Within r²SCAN+rVV10, Pt_5 supported on the 0.5 ML (2×1) phase of O chemisorbed in the threefold hollows of W(110) (adsorption only, no surface reaction) (remark: this method missed its lab check; a larger cell may hold a lower, longer shape; rests on an intact structure that is metastable against reacting with the surface; the flat form may be barely stable, or a saddle; the flat form isn't level) is found to have an energy difference between heaped or upright and flat-lying structures (former minus latter) of 0.44 eV. a 5-atom Al cluster on bare TaC(100) (unreacted with the surface) was studied in RPBE (remark: the same calculation in r2SCAN+rVV10 missed its lab check; a larger cell may hold a lower, longer shape), where its energy difference between heaped or upright and flat-lying structures (former minus latter) equals -0.13 eV.